DFT-r2SCAN run on InGaZnO4 (amorphous, low density, 4.75 g/cm³), O atom (bonded to 1 In, 1 Ga and 1 Zn at 1.78 to 2.16 Å), pristine, quenched model 8 (remark: such values missed their lab check; a learned potential made the glass) finished: ¹⁷O NMR quadrupolar coupling parameter C_Q = 4.72 MHz, quadrupolar asymmetry parameter ηQ = 0.33